An ultrathin sheet of monoclinic ordered ThSe<sub>0.5</sub>S<sub>2.5</sub> in Pm, No. 6 (2 layers) was studied in HSEsol (remark: doubtful), where its electron affinity equals 4.18 eV. Within DFT (PBEsol), the trigonal In<sub>2</sub>GaAs<sub>3</sub> (11-20) surface in P3m1, No. 156 (6.3 Å film) is found to have an electron affinity of 4.65 eV.